Computed values

Formula & Symmetry & Case & Method & Remark & Result \\
\hline
SrMn4O8 & R-3m & - & PBEsol & - & mean density of states in a window of roughly ±0.4 eV centred on E$_F$ 0.399 states/eV per atom; DOS spin polarization near E$_F$ -99.36 %; highest spin moment of any atom 2.389 μB \\
Cr$_2$Se$_3$ (dichromium triselenide) & R$\bar{3}$ & +0.75% uniaxial strain along [0001] & SevenNet-0 (machine-learned potential) & - & E$_{strained}$ − E$_{unstrained}$ 0.202 meV/atom; uniaxial stress σ (positive in tension) 0.417 GPa \\
ScPb2TaO6 & Amm2 & +2% biaxial strain in the (001) plane & r2SCAN & - & E$_{strained}$ − E$_{unstrained}$ 9.098 meV/atom; average in-plane normal stress (+ tensile, − compressive) 5.121 GPa \\
ordered KTa$_{0.5}$Nb$_{0.5}$O$_3$ & P4/mmm & - & PBEsol & - & volume 12.7 Å^3/atom \\
LuVGe$_4$ & F222 & - & rSCAN & doubtful: it includes the strain energy of another functional's geometry & E$_f$ -0.18 eV atom⁻¹ \\
NaCuTaNbO$_6$ & R3 & - & r2SCAN+rVV10 & - & computed lowest direct bandgap 1.009 eV \\
Li$_3$Mn$_{14}$Ag & Cm & - & PBE & - & volume 12.7 Å^3/atom \\
CoNiGeSi & Pmm2 & +1.2% biaxial strain in the (010) plane & WC & - & mean density of states in a window of roughly ±0.2 eV centred on E$_F$ 0.561 states/eV per atom; Fermi-surface average of v$_F$ 2.967 10⁵ m/s \\